At the RPBE//rev-vdW-DF2 level, loss of one Cl atom from adsorbed SiClF3 to the surface, forming SiF3* and Cl*, on Si-terminated CoSi2(111) (remark: the reactant is unbound in this method, so this means little) shows a forward activation barrier from the adsorbed reactant of 1.29 eV.
At the ωB97X-D3(BJ) level, the transition state of the gas-phase ligand exchange Pt(CH3)2(cod) + SiH2Cl2 → Pt(CH3)(cod)Cl + SiH2ClCH3 (singlet path; cod: 1,5-cyclooctadiene) shows a r(Pt–C) for the bond being broken of 2.34 Å, a MBO of the breaking Pt–C bond of 0.32, a r(Si–Cl) for the bond being broken of 2.29 Å, a MBO of the breaking Si–Cl bond of 0.75, a d(Pt–Cl) of the forming bond of 3.11 Å and a Mayer bond order (MBO) of the Pt–Cl bond being formed of 0.21.
According to PBE0-D4//rev-vdW-DF2, the Au(PF3)Cl crystal (molecular crystal, space group Pnma, Z = 4) (remark: the same calculation in rev-vdW-DF2 missed its lab check on differences between like compounds; melting and decomposition are ignored) has a decimal logarithm of the saturated vapour pressure in Pa at 0 °C of -2.0, a decimal logarithm of the saturated vapour pressure in Pa at 25 °C of -0.6, a decimal logarithm of the saturated vapour pressure in Pa at 50 °C of 0.5, a decimal logarithm of the saturated vapour pressure in Pa at 100 °C of 2.3 and a T_subl at p_sat = 1 Torr of 366 K.
According to r²SCAN with HSE06 band edges, a substitutional Hf impurity at the Zn site in GaInZnO4 [R3m] (μi = μi(pure element) for every species) (remark: not checked against measurements) has an E_form (EF at midgap) of -6.73 eV and a defect charge state q (EF at midgap) of 2 e.